formula, symmetry, system, method, remark, result
amorphous In-Ga-Zn oxide (In:Ga:Zn = 3:1:2), -, "O atom (bonded to 3 In and 1 Zn; 3.67 Å from the defect) at an O vacancy with one H 3.3 Å away (charge -1; as H on metal; the missing O was bonded to 3 In and 1 Zn; the metals nearest to the vacant site are In at 1.7 Å, In at 2.1 Å, In at 2.5 Å, In at 2.7 Å and Zn at 3.7 Å)", LAK on r2SCAN geometries, "such values missed their lab check; a learned potential made the glass; it may ionize in a larger cell; metals trap two of the electrons, and in HSE06 such forms are almost never as stable as charge +1", NQCC C_Q for ¹⁷O -2.57 MHz
amorphous GeSe2, -, "reaction Ge-Se + HCl → Ge-Cl + H-Se of one molecule with one Ge-Se bond, at one 2.4 Å bond picked for a low product, with the attacked Ge bonded to 4 Se, and the leaving Se to 2 Ge at an angle of 79° to the bond, before the molecule comes", r2SCAN+rVV10, a learned potential made the glass, net atomic charge on the attacked Ge (Bader) 0.99 e; Bader charge of the leaving selenium -0.50 e
Se-doped 3C-SiC (F-43m) with 3.12% of the C sites substituted (1.5×10²¹ cm⁻³), -, "neutral dopants arranged periodically, fixed undoped r2SCAN cell, without spin-orbit interaction", HSE06 on r2SCAN geometries, not checked against measurements, shift with doping of the lowest-lying state of the split conduction band minimum (CBM) -0.799 eV; unfolding weight of the lowest-energy CBM sublevel 32 %; ΔE of the second-lowest split CBM level (doped minus undoped) 0.011 eV; spectral weight of the first excited sublevel of the split conduction band minimum (CBM) 66 %
"SiO2(101) (α-cristobalite, 4.9 single silanols/nm²)", -, "reaction O-SiH2(SiH3)* + H2O → O-SiH2(OH)* + SiH4 (co-reactant's ligand exchange; following O-H* + Si3H8 → O-SiH2(SiH3)* + SiH4; the grafted Si is bonded to one O of the surface), computational cell spanning 1.63 nm^2", transition-state theory on HSE06-D3(BJ)//r2SCAN+rVV10, r2SCAN+rVV10 missed its lab check on barriers, "log10 surface reaction rate constant (s⁻¹, from the adsorbed state, 300 °C) -1.7; log10 surface reaction rate constant (s⁻¹, from the adsorbed state, 400 °C) 0.2"
β-Ga2O3 (010) surface without adsorbates, -, "C atom (in C2H5; bonded to 2 H and C, and to Ga of the surface) of reacted AlEt3 (split into C4H10Al (on Ga and O) and C2H5 (on Ga)), adsorbed at an areal density of 0.73/nm²", HSE06 ΔSCF on r2SCAN+rVV10 geometries, "not checked against measurements; the surface is metastable, as it has a lower form; other products may be lower", "C 1s CLS (ref. C bonded to 2 H, C and Al in AlEt3 gas) 0.00 eV"
amorphous indium gallium zinc oxide with an atomic ratio of In:Ga:Zn = 1:2:1, -, "Ga atom (with a share of the trapped electrons; neighbours O at 1.87, 1.94 and 1.99 Å; nearest metal Ga at 2.57 Å; 1.54 Å from the defect) at an O vacancy (charge 0; the missing O was bonded to 1 In and 2 Ga; nearest metals Ga at 1.4 Å, Ga at 1.5 Å, In at 3.3 Å, In at 3.4 Å and Ga at 3.5 Å)", LAK ΔSCF on r2SCAN geometries, not checked against measurements; a learned potential made the glass; includes a lasting rearrangement of the glass, Ga 2p XPS binding energy shift vs. the mean over Ga atoms in the defect-free film -0.34 eV
hydroxylated monoclinic HfO2(-111) with 2.3 terminal and 2.3 bridging OH/nm², -, "reaction O-H* + Ga(NMe2)3 → O-Ga(NMe2)2* + HNMe2 (first ligand exchange), 1.31 nm² simulation cell", HSE06-D3(BJ)//r2SCAN+rVV10, not checked against measurements; the reference surface relaxed to a lower form; the surface rearranged as it relaxed, "reactant adsorption energy (negative if bound) -3.33 eV; ΔE_rxn from the separated reactants to the separated products -3.06 eV; reaction energy to the adsorbed product state, referenced to the separated reactants, before desorption -3.83 eV; desorption energy of the volatile product 0.77 eV"
clean NiAl(110) surface, -, "ordered monolayer of the phosphonic acid C2H7O3P (R-PO(OH)2 → RPO3H* + ½ H2, R = ethyl)", r2SCAN+rVV10 on rev-vdW-DF2 geometries, "not checked against measurements; a small difference, which magnifies errors", "incremental reaction energy per added molecule (3.46 → 4.33 nm⁻², negative if exothermic) -2.5 eV"
gas-phase dissociative ionization e⁻ + BH(iPr)2 → B(iPr)2⁺ + H + 2 e⁻, -, -, r2SCAN-D4//ωB97X-D3(BJ), not checked against measurements, 0 K thermochemical threshold energy 9.99 eV
hexagonal La2O3, P-3m1, "F on O's site next to a vacancy of La, charge -3, spin 1/2, on the O site with 4 La at a mean 2.39 Å, about Cs symmetry, nucleus: La with 6 O at 2.38 to 2.73 Å and 1 F at 2.48 Å, with the most spin, mean of 2 alike", PBEsol on HSE06 geometries, "hardly checked against measurements for such a metal; the orbital term is left out, and may be large; the isotropic part lacks core polarization", ¹³⁹La isotropic hyperfine coupling constant 0.91 MHz; anisotropic ¹³⁹La hyperfine coupling constant b (A∥ = a + 2b) 5.61 MHz
the gas-phase protolysis MoHCp(CO)3 + HCOOH → MoH(HCOO)(CO)3 + CpH, -, -, transition-state theory with Eckart tunneling on PBE0-D3(BJ)//ωB97X-D3(BJ), the same calculation in ωB97M-V missed its lab check on rates, log10 of the high-pressure-limit rate constant (cm³ molecule⁻¹ s⁻¹) at 100 °C -37.5; log10 of the high-pressure-limit rate constant (cm³ molecule⁻¹ s⁻¹) at 200 °C -32.8; log10 of the high-pressure-limit rate constant (cm³ molecule⁻¹ s⁻¹) at 300 °C -29.6; log10 of the high-pressure-limit rate constant (cm³ molecule⁻¹ s⁻¹) at 400 °C -27.4
amorphous indium gallium zinc oxide with an atomic ratio of In:Ga:Zn = 1:1:2, -, "O atom (bonded to 1 In, 1 Ga and 2 Zn; 2.94 Å from the defect) at interstitial H (charge -1; as H on metal; nearest metals Zn at 1.6 Å, Zn at 1.9 Å, Ga at 2.5 Å, Zn at 2.6 Å and Ga at 3.0 Å)", r²SCAN, "not checked against measurements; a learned potential made the glass; usually not the lowest form at this charge; without the cell's charged background, about 0.2 eV higher per unit of positive charge; with the core hole its sign may differ", initial-state O 1s core-level binding energy shift relative to the O average in the defect-free film -0.41 eV; initial-state O 1s core-level shift (CLS) from the same atom's binding energy in the pristine structure -0.17 eV
adsorbed Zn monomer on the p(2×2) buckled-dimer phase of clean Ge(100), -, -, transition-state theory on r2SCAN+rVV10, this method missed its lab check on barriers; a lower route may have been missed, adatom hop rate per path along the easy diffusion direction at 25 °C 15000 s⁻¹; adatom hop rate per path along the easy diffusion direction at 100 °C 720000 s⁻¹; adatom hop rate per path along the easy diffusion direction at 250 °C 6e+07 s⁻¹; adatom hop rate per path along the easy diffusion direction at 400 °C 7e+08 s⁻¹
amorphous indium gallium zinc oxide with an atomic ratio of In:Ga:Zn = 3:2:1, -, "O atom (bonded to 1 In and 2 Zn; 2.55 Å from the defect) at interstitial H (charge -1; as a hydroxyl; nearest metals Ga at 2.5 Å, In at 2.6 Å, Zn at 2.6 Å, Zn at 3.0 Å and In at 3.1 Å)", r²SCAN, "such values missed their lab check; a learned potential made the glass; it may ionize in a larger cell; metals trap two of the electrons, and in HSE06 such forms are almost never as stable as charge +1; includes a lasting rearrangement of the glass", NQCC C_Q for ¹⁷O 6.25 MHz; η (EFG) 0.29
short-circuited capacitor of tetragonal P4mm KNbO3(001) with VN(001) electrodes, -, "17 cation planes thick, ending in KO, rock-salt VN strained to fit the film, started as one domain, polarity named as it started", r2SCAN+rVV10, not checked against measurements, mean out-of-plane polar shift between the cation and anion sublattices in the bulk 0.14 Å
Si-doped α-Ga2O3 (R-3c) with 6.25% of the Ga sites substituted (2.6×10²¹ cm⁻³), -, "neutral dopants arranged periodically, fixed undoped r2SCAN cell, without spin-orbit interaction", LAK on r2SCAN geometries, not checked against measurements, Fermi energy measured from the bottom of the conduction band in the dopant-free host with as many added electrons and a uniform neutralizing background 1.792 eV